r²SCAN predicts that an O atom (bonded to 4 Zn; 2.98 Å from the defect) at an O vacancy holding one H (charge +1; as H on metal; the missing O was bonded to 3 In and 1 Zn; nearest metals In at 2.1 Å, In at 2.3 Å, In at 2.4 Å, Zn at 2.4 Å and Zn at 3.0 Å) in InGaZnO₄ (amorphous) (remark: not checked against measurements; a learned potential made the glass; without the cell's charged background, about 0.2 eV higher per unit of positive charge; with the core hole its sign may differ) has an initial-state O 1s binding-energy shift (relative to its element's mean in the defect-free film) of 0.34 eV and an initial-state O 1s binding-energy shift (relative to the same atom without the defect) of 0.34 eV.
transition-state theory on rev-vdW-DF2//r2SCAN+rVV10 gives the reaction GaCH3(g) + H* → GaH(CH3)* (insertion in a surface bond) at a surface Si atom on H-passivated Si(110) (1.25 nm² surface cell) (remark: not checked against measurements) a log10 of the rate constant of crossing the barrier in s⁻¹ (from the adsorbed state, 800 °C) of 9.3.
HSE06 on r2SCAN+rVV10 geometries gives a vacuum-separated Hf₀.₅Zr₀.₅O₂ (100) slab containing 6 cation layers and constructed from the monoclinic structure (space group P21/c) (interleaved Hf and Zr planes, top and bottom surfaces each with 2 H₂O adsorbed per 27 Å² cell) (remark: not checked against measurements; sensitive to the arrangement of H; the k-mesh can miss a band edge) an ionisation energy (mean of both faces) of 7.53 eV, an electron affinity (mean of both faces) of 2.04 eV and a computed band gap (counting any surface states) of 5.5 eV.
optB88-vdW//rev-vdW-DF2 gives the reaction CH3C(C)CH* → CH3C(C)C* + H* on Ni(111) (remark: the same calculation in rev-vdW-DF2 missed its lab check) an activation barrier from the adsorbed reactant of 0.80 eV.
ωB97X-D3(BJ) gives gaseous Zn(CF3)2 (name: bis(trifluoromethyl)zinc) a Hirshfeld charge on the Zn atom of 0.58 e and a Hirshfeld charge on each trifluoromethyl ligand of -0.29 e.
B2GP-PLYP-D3(BJ)//ωB97X-D3(BJ) gives the gas-phase ion-pair formation e⁻ + InMe2(OH) → InMe(OH)⁺ + CH3⁻ + e⁻ (remark: not checked against measurements) a thermochemical threshold energy at 0 K of 9.26 eV.
optB88-vdW on rev-vdW-DF2 geometries gives an ordered monolayer of the thiol C10H5F17S (R-SH → RS* + ½ H2, R = 1H,1H,2H,2H-perfluorodecyl) on bare Cu(100) (2.63 molecules per nm², 1 per cell) (remark: not checked against measurements; noisy by about 0.05 eV) a work function of the uncoated surface of 4.83 eV.
RPBE on rescaled rev-vdW-DF2 geometries predicts that I in place of one Si atom in the top plane of the Si-terminated TaSi2(10-12) surface (I relaxes off the site) (remark: the same calculation in rev-vdW-DF2 missed its lab check on pure metals) has a substitution energy (I taken from gaseous HI minus ½ H2, Si returned to solid Si) of -0.58 eV and a segregation energy (from the like site 4.2 Å deep, negative if this site is favored) of -4.91 eV.
r2SCAN ΔSCF on r2SCAN+rVV10 geometries predicts that a C atom (bonded to O and Mn; one of 3 alike) of gaseous tricarbonyl(methylcyclopentadienyl)manganese (Mn(MeCp)(CO)3) (single molecule in vacuum) (remark: its lab check passed, but lacked some of these elements) has a core-level C 1s binding energy (from the vacuum level, calibrated to one measured line) of 292.56 eV, a core-level C 1s binding-energy shift (relative to C bonded to 4 H in gaseous CH4) of 1.72 eV, an initial-state part of the C 1s shift (relative to C bonded to 4 H in gaseous CH4) of 3.22 eV and a final-state (screening) part of the C 1s shift (relative to C bonded to 4 H in gaseous CH4) of -1.50 eV.
HISS + one-dimensional multiphonon theory with HSE06 coupling predicts that a substitutional F atom (FC) in diamond (carbon) (total magnetic moment 2 μB for q = -1 and 1 μB for q = -2) (remark: from an extrapolated curve; such values missed their lab check badly, and real capture can be far faster) has a direct multiphonon capture cross-section at 300 K (electron capture at charge -1) of 2e-19 cm².
CCSD(T)//ωB97X-D3(BJ) gives the gas-phase dissociative ionization e⁻ + tBuSH → (CH3)2CSH⁺ + CH3 + 2 e⁻ (parent molecule: tert-butanethiol) (remark: not checked against measurements) a thermochemical threshold energy at 0 K of 10.01 eV.
r2SCAN+rVV10 gives polar orthorhombic (Pca21) ZrO2 with Tm on 18.8% of the cation sites and compensating vacancies on 4.69% of the O sites (stress-free, one quasi-random Zr26Tm6O61 cell) (remark: not checked against measurements; the polar phase is strongly distorted) a Hill bulk modulus of 198 GPa and a Hill shear modulus of 85 GPa.
r²SCAN predicts that Cl-doped β-Ga₂O₃ (C2/m, 1.11% of O sites substituted, 6.3×10²⁰ cm⁻³) (periodic array of neutral dopants, site beside 3 Ga (1 of them tetrahedral), at the undoped r2SCAN lattice, no spin-orbit coupling) (remark: not checked against measurements) has a Fermi level above the conduction band edge of 0.837 eV.
transition-state theory on rev-vdW-DF2//r2SCAN+rVV10 predicts that Mo(C6H6)2 adsorbed on a full inhibitor layer of bis(dimethylamino)dimethylsilane (bound by SiMe2(NMe2)2 → SiC4H12N* + C2H6N*; 1.1 per nm²) on bare TiN(100) (1.78 nm² cell) (remark: not checked against measurements; a structure isn't fully relaxed; its electronic state is in doubt; with estimated vibrations) has a Arrhenius activation energy of molecular desorption (250 °C) of 0.48 eV, a log10 of the rate constant of molecular desorption in s⁻¹ (150 °C) of 10.6, a log10 of the rate constant of molecular desorption in s⁻¹ (250 °C) of 11.8 and a log10 of the rate constant of molecular desorption in s⁻¹ (350 °C) of 12.5.
B2GP-PLYP-D3(BJ)//ωB97X-D3(BJ) predicts that the reaction OsF₂(g) + e⁻ → OsF(g) + F⁻(g) (remark: not checked against measurements; includes a large, rough spin-orbit shift) has a thermochemical threshold energy at 0 K of 1.81 eV.
PBEsol + Boltzmann transport with a constant relaxation time predicts that RbCu4Se3 in P4/mmm (r2SCAN structure) (remark: the same calculation in r2SCAN missed its lab check on Hall coefficients for a constant mean free path; so anisotropic that a polycrystal's value can lie far from the mean) has an ordinary weak-field Hall coefficient at 295 K (negative if electron-like) (field along a) of 13.6 ×10⁻¹⁰ m³/C, an ordinary weak-field Hall coefficient at 295 K (negative if electron-like) (field along c) of 2.65 ×10⁻¹⁰ m³/C and an ordinary weak-field Hall coefficient at 295 K (negative if electron-like) (averaged over directions) of 9.95 ×10⁻¹⁰ m³/C.
PBEsol (partly with r2SCAN force constants) + T-matrix and Boltzmann transport gives Sn incorporated on the Ga sublattice (SnGa) in zinc blende gallium arsenide (defects of charge +1 at 1 × 10²⁰ cm⁻³, no scattering by free electrons or holes) (remark: the same calculation in r2SCAN missed its lab check on dopants that give free carriers; the defect's scattering is probably a little low) a mean phonon-defect scattering rate (0.5 THz) of 0.0089 ns⁻¹, a mean phonon-defect scattering rate (1 THz) of 0.22 ns⁻¹, a mean phonon-defect scattering rate (1.5 THz) of 3.5 ns⁻¹, a mean phonon-defect scattering rate (2 THz) of 26 ns⁻¹, a mean phonon-defect scattering rate (3 THz) of 12 ns⁻¹ and a mean phonon-defect scattering rate (4 THz) of 4.3 ns⁻¹.
r²SCAN predicts that Au incorporated on the Zn sublattice (AuZn) in wurtzite zinc oxide in P6₃mc (charge +1, atom: O with 3 Zn at 2.00 to 2.08 Å and 1 Au at 2.06 Å, 2.1 Å from the defect) has a Bader charge of O (ground state) of -1.10 e and a change in the Bader charge of O (from the perfect crystal) of 0.17 e.
r2SCAN ΔSCF on r2SCAN+rVV10 geometries predicts that an O atom (bonded to N, and to Ti of the surface) of intact adsorbed NO on bare C54-phase TiSi₂(001) (at a coverage of 0.64/nm²) (remark: not checked against measurements; the thin slab distorts; the surface is metastable, as it has a lower form; at best metastable, as a reacted form is lower) has a core-level O 1s binding-energy shift (relative to O bonded to 2 H in gaseous H2O, after adding the adsorbate-free surface's work function) of -5.28 eV, an initial-state part of the O 1s shift (relative to O bonded to 2 H in gaseous H2O, after adding the adsorbate-free surface's work function) of 0.36 eV and a final-state (screening) part of the O 1s shift (relative to O bonded to 2 H in gaseous H2O, after adding the adsorbate-free surface's work function) of -5.64 eV.
r2SCAN+rVV10 on rescaled rev-vdW-DF2 geometries gives germanium replacing one aluminum atom in the outermost layer of the (110) surface of IrAl terminated by aluminum and iridium (remark: the same calculation in rev-vdW-DF2 missed its lab check on pure metals) a substitution energy (Ge taken from solid Ge, Al returned to solid Al) of 0.67 eV and a segregation energy (from the like site 4.4 Å deep, negative if this site is favored) of -1.57 eV.
r2SCAN+rVV10 gives the reaction SiH3CH3(g) → SiH2CH3* + H* (dissociative adsorption; SiH2CH3 goes to the Ge atom and H to the B atom) at the two atoms of one dimer (bare Ge and bare B) on unpassivated, adsorbate-free Ge(001) surface, 2×1 (surface cell area 2.56 nm²) a zero-point correction to the reaction energy (from the separated reactants to the product) of 0.07 eV.
HISS gives an O vacancy holding two H in amorphous In-Ga oxide (In:Ga = 1:5) (remark: a learned potential made the glass; not checked against measurements) a standard deviation over sites of the transition level (+2/0) of 0.22 eV and a standard deviation over sites of the transition level (+2/0, after any downhill hop at each charge) of 0.24 eV.
RPBE predicts that CH₂ on an otherwise clean Ir(111) surface (undissociated, 0.98 molecules/nm²) (remark: at best metastable, as a reacted form is lower in r2SCAN+rVV10) has a shortest bond from adsorbate C to surface Ir of 2.08 Å.
PBEsol ΔSCF on r2SCAN+rVV10 geometries predicts that a Hf atom (bonded to 4 I, and to N of the surface) of intact adsorbed HfI4 on NH₂- and NH-covered beta-phase Si₃N₄(0001) (6.0 and 6.0 per nm², respectively) (at a coverage of 0.67/nm²) (remark: its lab check passed, but had no case like this; its calibration, in a metal, may not carry over; less sure, as electrons probably drifted into a level that the hole pulls down; less sure for a transition metal in a compound) has a core-level Hf 4f7/2 binding energy (from the vacuum level of the adsorbate-free surface, calibrated to one measured line) of 20.76 eV.
LDA on r2SCAN+rVV10 geometries gives a free-standing θ-Al₂O₃(001) slab (C2/m) with 6 cation layers (indexed with a = 11.8 Å, b = 2.9 Å, c = 5.6 Å, clean slab biaxially strained by -2%) (remark: not checked against measurements) a surface energy (mean of both faces, relative to the equally strained crystal) of 2.3 J/m2, an energy relative to the bulk α (corundum, R-3c) phase without strain of 542.4 meV per cation, an energy of the equally strained crystal that it was cut from relative to the bulk α (corundum, R-3c) phase without strain of 143.5 meV per cation and a magnitude of the difference between its faces' vacuum levels of 0.00 eV.
DLPNO-CCSD(T)/CBS//B3LYP-D4 plus ωB97M-V/SMD solvation with no outer waters predicts that the aqueous equilibrium [Sn(H2O)5]²⁺ + C3H3N2⁻ ⇌ [Sn(C3H4N2)(OH)(H2O)]⁺ + 3 H2O (ligand, in any protonation state: imidazole) (remark: the same calculation in ωB97M-V/SMD missed its lab check; the method's mean absolute error on like measurements is 9.5 log units) has a log10 of the binding constant at 25 °C of 25.4.
r2SCAN+rVV10 gives Sc-substituted wurtzite AlN (33.3% cation-site substitution) ((0001) film, -2% biaxial strain, one Al₃₂Sc₁₆N₄₈ SQS) (remark: not checked against measurements) a lattice constant a of 3.196 Å and a lattice constant c of 5.115 Å.
HSE06//r2SCAN+rVV10 gives Ti/AlN(101̄0) (single adatom, bare surface) (remark: the same calculation in r2SCAN+rVV10 missed its lab check on barriers; the adatom is metastable, as it's lower once it enters or rearranges the surface; the program warned about an electronic state; assumes that the spin changes freely along the path) a hopping diffusion barrier in the easiest direction of 0.675 eV.
TASK on r2SCAN geometries gives SnO2 (P42/mnm) with Nb on 2.08% of the Sn sites (5.7×10²⁰ cm⁻³) (periodic array of neutral dopants, at the undoped r2SCAN lattice, no spin-orbit coupling) (remark: not checked against measurements; dopant states pin the Fermi level, so the carrier count is an estimate) a Fermi level above the conduction band edge (undoped host with as many electrons in rigid bands) of 0.674 eV and a density of states at the Fermi level (undoped host with as many electrons in rigid bands) of 1e+21 per eV per cm³.
HSE06 on r2SCAN+rVV10 geometries predicts that an Y_Zr + V_O complex at the (010)-plane 180° domain wall in Pca2₁ orthorhombic ZrO₂ (wall: locally Pbca with tetragonal pattern reversed and polar layers in register, charge: +1, defect positions: (0, 0, 0) and (0.25, -0.25, -0.25) in nonpolar parent cell, site: O (CN 3), wall area per complex: 54 Å²) (remark: not checked against measurements; the defect partly reverses its neighbours; the defect changes its form as the wall passes; a layer can be half reversed, so the wall's places are only nominal; uncorrected for its images' field, which can attract the wall) has a binding energy to the wall (positive if they attract) of -0.065 eV.
r2SCAN + SOC + Boltzmann transport with a constant relaxation time gives Al₃Zr₄ in P6/mmm (cell and coordinates from the r²SCAN meta-GGA) (remark: the same calculation in r2SCAN missed its lab check on Hall coefficients for a constant mean free path; may not be converged) an ordinary weak-field Hall coefficient at 295 K (negative if electron-like) (field along a) of 1.26 ×10⁻¹⁰ m³/C, an ordinary weak-field Hall coefficient at 295 K (negative if electron-like) (field along c) of 7.16 ×10⁻¹⁰ m³/C and an ordinary weak-field Hall coefficient at 295 K (negative if electron-like) (averaged over directions) of 3.22 ×10⁻¹⁰ m³/C.
ωB97M-V//ωB97X-D3(BJ) gives the gas-phase dissociation Hf(NEtMe)3⁻ → Hf(NEtMe)2⁻ + NEtMe (remark: not checked against measurements; more diffuse functions might bind the anion more) a dissociation energy at 0 K of 3.82 eV.